AlIn in P4/mmm, no. 123 | PBEsol | average volume per atom: 21.2 Å³ per atom
TaWN$_2$ in P-6m2, no. 187, (11-20) surface plane, 4.3 Å film | PBE (remark: doubtful: it includes the strain energy of another functional's geometry) | surface energy per unit area: 2.64 J/m^2
GeHfO$_4$ in P6$_3$mc, no. 186, neutral point defect Ge$_{Hf}$, 36-atom cell, from the pure elements | LAK (remark: doubtful: it includes the strain energy of another functional's geometry) | formation energy: 6.23 eV
HfSiO$_4$ in Cmmm, no. 65 | HSE06@PBE | calculated lowest direct bandgap: 3.662 eV
B6C3Se2S, sheet | r2SCAN+rVV10 | hole effective mass (harmonic mean over directions): 0.307 m₀
Ni$_6$Cd$_2$HgPb$_3$ in P-6m2, no. 187 | PBEsol | calculated E$_{gap}$: 0.00 eV
CdSe, (10-10)-oriented slab, about 8 Å thick | rVV10 | ionization potential (IP): 5.78 eV
TiNiSi2 in Pmn21 | PBEsol | formation energy per atom: -0.63 eV per atom